First-principles data

Within DFT (r2SCAN), Si<sub>3</sub>C<sub>2</sub>Ge [P6<sub>3</sub>mc] is found to have a volume of 13.1 Å³/atom.
Within DFT (r2SCAN), cristobalite-type boron phosphate [I-4] (+1% uniaxial strain along [100]) is found to have an electron effective mass of 0.56 m_e.
Within optB86b-vdW, a freestanding sheet of WTiMoS<sub>6</sub> is found to have an ionization potential of 6.26 eV.
Within GFN1-xTB (tight binding), Ti2VC3 [Immm] is found to have a bulk modulus of 259 GPa.
La2Sn2O7 [Fd-3m] (-4.5% biaxial strain in the (001) plane, other dimensions held) was studied in PET-MAD-S 1.6+D3(BJ) (machine-learned potential), where its energy relative to the unstrained cell equals 73.73 meV/atom and its mean in-plane stress, positive in tension equals -20.98 GPa.
Within DFT (LDA), In<sub>3</sub>GaAs<sub>3</sub>Sb [Amm2] is found to have an elastic Debye temperature of 241.1 K.
Within DFT (PBEsol), Ni<sub>7</sub>Ru [Fm-3m] is found to have a largest spin moment on one atom of 0.781 μB, a Poisson's ratio (Hill average) of 0.302, a longitudinal speed of sound in a polycrystal of 6.220 km/s, a transverse speed of sound in a polycrystal of 3.311 km/s and an elastic Debye temperature of 498.0 K.
L10 NiCu [P4/mmm] (+1.5% biaxial strain in the (100) plane) was studied in DFT (PBE) (remark: doubtful), where its density of states within about 0.2 eV of the Fermi level equals 1.207 states/eV per atom and its mean in-plane stress, positive in tension equals 4.327 GPa.